{"formula": "hydrogen-terminated silicon (111) with one Si-H bond per top-layer atom", "case": "etch step (*Si)3Si• + SF6(g) → (*Si)3SiF + SF5(g) (the dangling bond taking F from SF6), 1.15 nm² cell", "xc": "r2SCAN+rVV10", "zero-point correction to the activation barrier (from the adsorbed state) [eV]": -0.09, "zero-point correction to the transition-state energy (relative to the separated reactants) [eV]": -0.09, "zero-point correction to the adsorption energy before reaction [eV]": 0, "zero-point correction to the reaction energy (from the separated reactants to the separated products) [eV]": -0.08}
{"formula": "amorphous SiO₂ surface with 4.1 OH nm⁻²", "case": "etch step (*O)3Si(OH) + HF(g) → (*O)2SiF(OH) + *OH (HF breaking the Si-O back bond), at a site where one Si atom starts bonded to O at 1.60, O at 1.63, O at 1.64, O at 1.64 Å, 1.45 nm² cell", "xc": "r2SCAN+rVV10", "remark": "one patch of a glass that a learned potential made; one site of one small amorphous model; the surface is metastable, as it has a lower form", "zero-point correction to the activation barrier (from the adsorbed state) [eV]": -0.04, "zero-point correction to the transition-state energy (relative to the separated reactants) [eV]": 0.04, "zero-point correction to the adsorption energy before reaction [eV]": 0.08, "zero-point correction to the reaction energy (from the separated reactants to the product) [eV]": 0.07}
{"formula": "2×1-reconstructed Si(001) with rebonded SB steps, otherwise H-terminated", "case": "reaction PH3(g) → PH2* + H* (dissociative adsorption; PH2 goes to the Si atom and H to the Ge atom) at two neighbouring rebonded atoms at a step's foot (bare Si and bare Ge), 4.73 nm² cell", "xc": "r2SCAN+rVV10", "zero-point correction to the activation barrier (from the adsorbed state) [eV]": -0.11, "zero-point correction to the transition-state energy (relative to the separated reactants) [eV]": -0.02, "zero-point correction to the adsorption energy before reaction [eV]": 0.09, "zero-point correction to the reaction energy (from the separated reactants to the product) [eV]": 0.05}